First-principles data

amorphous SiO2 surface with an OH density of 4.1 nm⁻², (benzene)(1,3-cyclohexadiene)ruthenium adsorbed, 1.45 nm² supercell; ωB97M-V//r²SCAN+rVV10 (remark: not checked against measurements; one patch of a glass that a learned potential made; the slab has a lower form); molecular ΔE_ads (negative for binding) -1.16 eV